First-principles data

According to RPBE, Ta on Mo's site in Mo (Im-3m) (remark: the same calculation in PBEsol missed its lab check) has an isotropic elastic dipole (positive for lattice expansion) of 3.5 eV.

According to r²SCAN, an interstitial Pd atom (Pd_i) in Si-I (most stable configuration of each charge state) has an isotropic elastic dipole in charge state 0 (positive for lattice expansion) of 4.7 eV.

According to r²SCAN, a substitutional Pt impurity (PtIr) in fcc Ir (remark: the same calculation in PBEsol missed its lab check) has an isotropic elastic dipole (positive for lattice expansion) of 2.4 eV.

According to r²SCAN, Au on Al's site in B2 RuAl (Pm-3m) (remark: not checked against measurements) has an isotropic elastic dipole (positive for lattice expansion) of 6.9 eV.

According to RPBE, a vacant Al site (VAl) in B2 NiAl (Pm-3m, #221) (remark: not checked against measurements) has an isotropic elastic dipole (positive for lattice expansion) of -5.2 eV.

At the DD-r2SCAN level, a Mg dopant on a Si site (MgSi) in 3C-SiC (most stable configuration of each charge state) (remark: not checked against measurements) shows a triply degenerate eigenvalue of the elastic dipole tensor (q = -2, E_F = E_v, > 0 for dilatation of the crystal) of 12.0 eV.

According to PBEsol, P on Rh's site in Rh (Fm-3m) (remark: this method missed its lab check) has an isotropic elastic dipole (positive for lattice expansion) of -3.2 eV.

At the RPBE level, a P dopant on a Co site (PCo) in CaF2-type CoSi2 (remark: not checked against measurements) shows an isotropic elastic dipole (positive for lattice expansion) of 7.3 eV.

According to PBEsol, a substitutional Si impurity (SiCu) in fcc Cu (remark: this method missed its lab check) has an isotropic elastic dipole (positive for lattice expansion) of 0.9 eV.

At the PBEsol level, an interstitial Li atom (Li_i) in diamond-cubic Ge (lowest-energy structure on the migration pathway) (remark: the same calculation in r2SCAN missed its lab check) shows a triply degenerate eigenvalue of the elastic dipole tensor (q = +1, E_F = E_v, > 0 for dilatation of the crystal) of 3.8 eV.

According to RPBE, a substitutional Ir impurity (IrW) in body-centered cubic W (remark: the same calculation in PBEsol missed its lab check) has an isotropic elastic dipole (positive for lattice expansion) of -2.2 eV.